At the r²SCAN level, hexagonal LuInO₃ in No. 185 shows a mean Bader charge (Lu) of 2.23 e, a mean Bader charge (In) of 1.90 e and a mean Bader charge (O) of -1.38 e.